First-principles data

Calculations on LaNaO₂ in R3̄m, #166 with HSE06@PBE yield a theoretical VBM–CBM gap of 5.51 eV.